Calculated properties

Formula  Symmetry  Method  Remark  Mixing energy relative to As₂OS₂ and As₂OSe₂ in the P1 structure [meV atom⁻¹]
As₄O₂SeS₃  P1  HSE06+D3(BJ)  doubtful: the cell and its end members may not have kept one structure  5.521